Formula  Space group  Case  Functional  Electron effective mass m* [mₑ]
Sr2ZrHfO6  Fm-3m  on the lattice of Sr2ZrTiO6  HSE06 hybrid DFT  0.45